DFT results

r²SCAN predicts that chalcopyrite CuGaSe2 (I-42d) (under 0.5 GPa) has a Voigt–Reuss–Hill shear modulus of 32.56 GPa, a Young's modulus (Voigt–Reuss–Hill average) of 84.93 GPa, an elastic constant C11 of 99.10 GPa, an elastic constant C12 of 57.90 GPa and an elastic constant C13 of 59.21 GPa.
Stillinger-Weber (force field) gives ordered Zn0.5Cd0.5S0.25Se0.5Te0.25 (P1) a Voigt–Reuss–Hill shear modulus of 31.60 GPa, a Young's modulus (Voigt–Reuss–Hill average) of 81.25 GPa, a maximum phonon frequency at Γ (simulation cell) of 414.8 1/cm, an excess enthalpy over a mechanical mixture of I-4 Zn4SSe2Te and I-4 Cd4SSe2Te of 8.955 meV/atom, a Hill-averaged Poisson ratio of 0.286 and a longitudinal sound velocity vl (polycrystalline) of 4.413 km/s.
rVV10 predicts that Ge2S3Se (P-3m1) has a Voigt–Reuss–Hill shear modulus of 21.26 GPa, a Young's modulus (Voigt–Reuss–Hill average) of 54.16 GPa, an elastic constant C11 of 128.1 GPa, an elastic constant C12 of 39.54 GPa and an elastic constant C13 of 17.06 GPa.
MACE-MPA-0+D3(BJ) (machine-learned potential) gives CsFeF6 (R-3m) (remark: doubtful: it relaxed to a cell whose proportions differ from the given one's by over 8%) a Voigt–Reuss–Hill shear modulus of 12.24 GPa, a Young's modulus (Voigt–Reuss–Hill average) of 30.98 GPa, an elastic constant C11 of 44.47 GPa, an elastic constant C12 of 24.28 GPa, an elastic constant C13 of 8.99 GPa and an elastic constant C33 of 32.36 GPa.
PET-OMat-S (machine-learned potential) predicts that CaMgZn (I4mm) has a Voigt–Reuss–Hill shear modulus of 20.03 GPa, a Young's modulus (Voigt–Reuss–Hill average) of 49.45 GPa, an elastic constant C11 of 50.94 GPa, an elastic constant C12 of 17.05 GPa, an elastic constant C13 of 24.47 GPa and an elastic constant C33 of 45.44 GPa.
GGA-PBEsol predicts that SrCaNI (R-3m) has a Voigt–Reuss–Hill shear modulus of 30.83 GPa, a Young's modulus (Voigt–Reuss–Hill average) of 76.94 GPa, an elastic constant C11 of 99.99 GPa, an elastic constant C12 of 34.48 GPa and an elastic constant C13 of 24.53 GPa.
GGA-PBEsol gives CsPdO6Cl (P312) a Voigt–Reuss–Hill shear modulus of 26.85 GPa, a Young's modulus (Voigt–Reuss–Hill average) of 70.30 GPa, an elastic constant C11 of 165.0 GPa, an elastic constant C12 of 72.74 GPa and an elastic constant C13 of 19.46 GPa.
PET-OMAD-S (machine-learned potential) predicts that Ir2PdZn3 (Cmmm) has a Voigt–Reuss–Hill shear modulus of 76.99 GPa, a Young's modulus (Voigt–Reuss–Hill average) of 204.6 GPa, a Hill-averaged Poisson ratio of 0.329, a longitudinal sound velocity vl (polycrystalline) of 4.615 km/s, a polycrystalline transverse sound velocity of 2.332 km/s and a θD^el of 327.4 K.
PET-MAD-S 1.6 (machine-learned potential) predicts that BaInSb (P3m1) has a Voigt–Reuss–Hill shear modulus of 15.76 GPa, a Young's modulus (Voigt–Reuss–Hill average) of 40.99 GPa, an elastic constant C11 of 62.94 GPa, an elastic constant C12 of 20.94 GPa, an elastic constant C13 of 27.58 GPa and an elastic constant C33 of 37.28 GPa.
PET-MAD-S 1.6 (machine-learned potential) predicts that ordered Sn0.5Ge2.5C (R3m) has a Voigt–Reuss–Hill shear modulus of 44.02 GPa, a Young's modulus (Voigt–Reuss–Hill average) of 111.5 GPa, an elastic constant C11 of 144.4 GPa, an elastic constant C12 of 41.45 GPa, an elastic constant C13 of 40.56 GPa and an elastic constant C33 of 188.8 GPa.
PET-OMat-S (machine-learned potential) gives Sc6NiPd2Zn3 (Cmmm) a Voigt–Reuss–Hill shear modulus of 40.35 GPa, a Young's modulus (Voigt–Reuss–Hill average) of 104.7 GPa, a maximum phonon frequency at Γ (simulation cell) of 252.9 1/cm, an excess enthalpy over a mechanical mixture of P4/mmm Sc2NiZn and P4/mmm Sc2PdZn of 5.274 meV/atom, a Hill-averaged Poisson ratio of 0.298 and a longitudinal sound velocity vl (polycrystalline) of 4.989 km/s.
HSE gives SrCo2Ga2 (I4/mmm) a Voigt–Reuss–Hill shear modulus of 44.66 GPa, a Young's modulus (Voigt–Reuss–Hill average) of 106.7 GPa, an elastic constant C11 of 199.6 GPa, an elastic constant C12 of 12.40 GPa, an elastic constant C13 of 27.66 GPa and an elastic constant C33 of 59.49 GPa.
PET-OMAD-S (machine-learned potential) gives SnGe4C (P3m1) a Voigt–Reuss–Hill shear modulus of 30.16 GPa, a Young's modulus (Voigt–Reuss–Hill average) of 78.92 GPa, an elastic constant C11 of 98.15 GPa, an elastic constant C12 of 45.40 GPa, an elastic constant C13 of 48.79 GPa and an elastic constant C33 of 146.9 GPa.
PET-MAD-S 1.6 (machine-learned potential) gives V10CuAg (C2/m) a Voigt–Reuss–Hill shear modulus of 50.60 GPa, a Young's modulus (Voigt–Reuss–Hill average) of 137.7 GPa, a maximum phonon frequency at Γ (simulation cell) of 287.7 1/cm, a Hill-averaged Poisson ratio of 0.360, a longitudinal sound velocity vl (polycrystalline) of 5.754 km/s and a polycrystalline transverse sound velocity of 2.690 km/s.
PET-OMAD-S (machine-learned potential) gives PtCu3 (P6_3/mmc) a Voigt–Reuss–Hill shear modulus of 48.99 GPa, a Young's modulus (Voigt–Reuss–Hill average) of 135.2 GPa, an E − E(Pm-3m) of 12.15 meV/atom, a Hill-averaged Poisson ratio of 0.380, a longitudinal sound velocity vl (polycrystalline) of 4.413 km/s and a polycrystalline transverse sound velocity of 1.940 km/s.
PET-MAD-S 1.6 (machine-learned potential) predicts that WTaMo4 (Cmmm) has a Voigt–Reuss–Hill shear modulus of 96.19 GPa, a Young's modulus (Voigt–Reuss–Hill average) of 247.8 GPa, a Hill-averaged Poisson ratio of 0.288, a longitudinal sound velocity vl (polycrystalline) of 5.012 km/s, a polycrystalline transverse sound velocity of 2.735 km/s and a θD^el of 359.6 K.
MACE-MPA-0 (machine-learned potential) predicts that Hf2Au3Cu (P4mm) has a Voigt–Reuss–Hill shear modulus of 24.91 GPa, a Young's modulus (Voigt–Reuss–Hill average) of 70.86 GPa, an elastic constant C11 of 153.2 GPa, an elastic constant C12 of 152.5 GPa, an elastic constant C13 of 125.0 GPa and an elastic constant C33 of 287.7 GPa.
PET-OMAD-S (machine-learned potential) predicts that TaW2Mo (F-43m) has a Voigt–Reuss–Hill shear modulus of 97.64 GPa, a Young's modulus (Voigt–Reuss–Hill average) of 260.4 GPa, an elastic constant C11 of 405.0 GPa, an elastic constant C12 of 188.1 GPa, an elastic constant C44 of 91.02 GPa and a Hill-averaged Poisson ratio of 0.333.
PET-OMat-S (machine-learned potential) gives Nb3VMo4 (P4/mmm) a Voigt–Reuss–Hill shear modulus of 50.90 GPa, a Young's modulus (Voigt–Reuss–Hill average) of 141.4 GPa, an elastic constant C11 of 334.6 GPa, an elastic constant C12 of 151.8 GPa, an elastic constant C13 of 150.4 GPa and an elastic constant C33 of 336.9 GPa.
GGA-PBEsol predicts that Ga2AlB2Sb5 (R3m) has a Voigt–Reuss–Hill shear modulus of 37.06 GPa, a Young's modulus (Voigt–Reuss–Hill average) of 93.15 GPa, an elastic constant C11 of 111.3 GPa, an elastic constant C12 of 37.96 GPa, an elastic constant C13 of 33.10 GPa and an elastic constant C33 of 146.7 GPa.
PET-OMAD-S (machine-learned potential) gives KRbCa2AsSb (P4mm) a Voigt–Reuss–Hill shear modulus of 9.51 GPa, a Young's modulus (Voigt–Reuss–Hill average) of 24.69 GPa, an elastic constant C11 of 40.59 GPa, an elastic constant C12 of 5.66 GPa, an elastic constant C13 of 14.61 GPa and an elastic constant C33 of 32.25 GPa.
PET-OMat-S (machine-learned potential) gives ordered Zn0.25Cd0.25Hg0.5Se0.25S0.5Te0.25 (Pm) a Voigt–Reuss–Hill shear modulus of 15.74 GPa, a Young's modulus (Voigt–Reuss–Hill average) of 42.37 GPa, a maximum phonon frequency at Γ (simulation cell) of 248.9 1/cm, an excess enthalpy over a mechanical mixture of Pm Cd2Hg2SeS2Te and Pm Zn2Hg2SeS2Te of 1.487 meV/atom, a Hill-averaged Poisson ratio of 0.346 and a longitudinal sound velocity vl (polycrystalline) of 3.266 km/s.
SevenNet-0 (machine-learned potential) predicts that WTaAl2 (Cmmm) (remark: doubtful: it relaxed to a cell whose proportions differ from the given one's by over 8%) has a Voigt–Reuss–Hill shear modulus of 34.78 GPa, a Young's modulus (Voigt–Reuss–Hill average) of 98.44 GPa, a Hill-averaged Poisson ratio of 0.415, a longitudinal sound velocity vl (polycrystalline) of 4.721 km/s, a polycrystalline transverse sound velocity of 1.797 km/s and a θD^el of 240.1 K.
PET-MAD-S 1.6+D3(BJ) (machine-learned potential) predicts that ordered Cd0.75Zn0.25Te (R3m) has a Voigt–Reuss–Hill shear modulus of 14.86 GPa, a Young's modulus (Voigt–Reuss–Hill average) of 39.87 GPa, an elastic constant C11 of 64.69 GPa, an elastic constant C12 of 30.84 GPa, an elastic constant C13 of 27.97 GPa and an elastic constant C33 of 74.23 GPa.